PBE0-D3(BJ) run on the gas-phase reaction SeH(NHtBu) → SeH(NH2) + Me2C=CH2 (remark: not checked against measurements) finished: activation enthalpy at 298 K (one step) = 250.5 kJ/mol, activation entropy at 298 K and 1 bar (one step) = 6 J/(mol K)
CCSD(T)//PBE0-D3(BJ) run on the gas-phase reaction Zn(OMe)2 → ZnH(OMe) + HCHO (remark: not checked against measurements) finished: activation enthalpy at 298 K (one step) = 154.4 kJ/mol
RPBE//PBE0-D3(BJ) run on gas-phase reaction Sc(Me-amd)Cp2 → Sc(CH3)Cp2 + CH3NCNCH3, Me-amd: N,N'-dimethylacetamidinate (remark: the same calculation in ωB97M-V missed its lab check on main-group barriers; a bond opens before this saddle, over an unknown barrier) finished: activation enthalpy at 298 K (one step) = 214.8 kJ/mol
RPBE//PBE0-D3(BJ) run on gas-phase reaction CF2CCHC(CF2)OH → CF2CCCCF2 + H2O (remark: the same calculation in ωB97M-V missed its lab check on main-group barriers) finished: activation enthalpy at 298 K (one step) = 304.4 kJ/mol
ωB97M-V//PBE0-D3(BJ) run on gas-phase reaction Zn(tBu)2 → ZnH(tBu) + Me2C=CH2 (remark: not checked against measurements) finished: activation enthalpy at 298 K (one step) = 187.9 kJ/mol, Gibbs energy of activation at 298 K and 1 bar (one step) = 185 kJ/mol, Gibbs energy of activation at 500 K and 1 bar (one step) = 183 kJ/mol, Gibbs energy of activation at 700 K and 1 bar (one step) = 181 kJ/mol
r2SCAN-D4//ωB97X-D3(BJ) run on formation of BCl2SiCl3 from BCl3 and SiCl2 via gas-phase insertion (remark: the same calculation in ωB97M-V missed its lab check on activation energies) finished: activation enthalpy at 298 K (from separated reactants, singlet path) = -6.9 kJ/mol
r2SCAN-D4//PBE0-D3(BJ) run on gas-phase reaction Ta(OMe)5 + HF → TaF(OMe)4 + MeOH (remark: not checked against measurements; the reactants first form a complex; a lower saddle may have been missed; the barrier from the reactants' complex may be much higher) finished: activation enthalpy at 298 K (one step, from separated reactants) = -42.3 kJ/mol
ωB97M-V//ωB97X-D3(BJ) run on gas-phase reaction Si(CH3)3(OCH3) + SiF(OSiH3)3 → SiF(CH3)3 + Si(OCH3)(OSiH3)3, second reactant: a molecular model of a fluoride; surface modeled: silica (remark: not checked against measurements) finished: activation enthalpy at 298 K (from separated reactants, singlet path) = 81.6 kJ/mol